Simulation summary

Formula & Space group & System & Functional & Remark & Result \\
\hline
VN & P63/mmc, no. 194 & - & PBEsol & - & density of states N(E) averaged over approximately EF ± 0.4 eV 0.454 states/eV per atom \\
K3W2OBr10 & I4/mmm & - & LDA & doubtful & density of states N(E) averaged over approximately EF ± 0.4 eV 0.590 states/eV per atom \\
Ir3RhO8 & Cmmm, no. 65 & (001) plane strained biaxially by -1% & PBEsol & - & density of states N(E) averaged over approximately EF ± 0.4 eV 0.457 states/eV per atom \\
NiCo3Si8 & I4/mmm, no. 139 & (001) plane strained biaxially by +0.75% & PBEsol & - & density of states N(E) averaged over approximately EF ± 0.4 eV 0.264 states/eV per atom; strain energy per atom 0.902 meV per atom; ⟨σ∥⟩ (tension positive) 1.681 GPa \\
IrRu2TiO8 & Pmmm, no. 47 & cell parameters taken from HfRu2IrO8 & PBE & - & density of states N(E) averaged over approximately EF ± 0.4 eV 0.580 states/eV per atom; spin polarisation in the vicinity of the Fermi level -4.29 %; maximum atom-resolved spin moment 0.186 μ_B \\
C14 Fe2Nb & - & (0001) plane strained biaxially by -4.5% & TPSS & doubtful & density of states N(E) averaged over approximately EF ± 0.4 eV 1.127 states/eV per atom; spin polarisation in the vicinity of the Fermi level 12.01 %; maximum atom-resolved spin moment 1.063 μ_B \\
VMoS3Te & Pmn21, no. 31 & - & r²SCAN+rVV10 & doubtful & density of states N(E) averaged over approximately EF ± 0.4 eV 0.465 states/eV per atom \\
ordered NiGe0.625Si0.375 & Pm, no. 6 & [100]–[010] shear strain: +4.5% & PBEsol & - & density of states N(E) averaged over approximately EF ± 0.4 eV 0.315 states/eV per atom \\
Pd2PtFe9 & Cmmm, no. 65 & [100]–[010] shear strain: +5.4% & LDA & - & density of states N(E) averaged over approximately EF ± 0.4 eV 1.386 states/eV per atom; spin polarisation in the vicinity of the Fermi level -16.28 %; maximum atom-resolved spin moment 2.520 μ_B \\
Al8Co2MgCa & Cmmm, no. 65 & - & r2SCAN & - & density of states N(E) averaged over approximately EF ± 0.4 eV 0.259 states/eV per atom \\
Hf3Zr2TiN6 & C2/m & - & PBEsol & - & density of states N(E) averaged over approximately EF ± 0.4 eV 0.336 states/eV per atom \\
Au3AgS8 & Amm2, no. 38 & - & TPSS & - & density of states N(E) averaged over approximately EF ± 0.4 eV 0.298 states/eV per atom \\
NiFe3B2 & Cmcm, no. 63 & (001) plane strained biaxially by +2% & LDA & - & density of states N(E) averaged over approximately EF ± 0.4 eV 0.707 states/eV per atom; spin polarisation in the vicinity of the Fermi level -23.40 %; maximum atom-resolved spin moment 2.274 μ_B \\
MnCdSe2 & R-3m, no. 166 & (0001) plane strained biaxially by +2.4% & PBEsol & - & density of states N(E) averaged over approximately EF ± 0.4 eV 0.159 states/eV per atom; maximum atom-resolved spin moment 4.224 μ_B; strain energy per atom 6.986 meV per atom; ⟨σ∥⟩ (tension positive) 2.372 GPa \\
Ti6C5N & P-3m1, no. 164 & - & LDA & - & density of states N(E) averaged over approximately EF ± 0.4 eV 0.210 states/eV per atom \\
Bi3Sn2Ag3Au7 & P3m1, no. 156 & at 3 gigapascals & PBE & - & density of states N(E) averaged over approximately EF ± 0.4 eV 0.348 states/eV per atom \\